Within r2SCAN+rVV10, a freestanding corundum-type Al2O3 (α phase, R-3c) nanosheet with (0001) faces and a thickness of 7 cation layers (Miller indices for a 4.8 × 4.8 × 13.0 Å cell, 2×2 supercell, unpassivated, 1 Sc_Al per 78 Å² cell, dopants in the central layers) (remark: not checked against measurements) is found to have a mean effective coordination number of Sc of 5.7, a mean bond length of Sc of 2.027 Å, a mean Bader charge of Sc of 2.07 e and a mean change in the bond vectors far from the dopants of 0.01 Å.